DFT results

| Formula | Case | Functional | Remark | Energetically favored charge state with the Fermi level at the top of the valence band of amorphous La₂O₃ [e] | q(E_F = E_CBM), a-La₂O₃ [e] |
|---|---|---|---|---|---|
| V_O + 2 F near the a-La₂O₃/a-SiO₂ interface | d_int = 0.5 Å (in a-La₂O₃, from interface #1) | TASK | one site in one model; shallow levels aren't counted | 0.00 | -2 |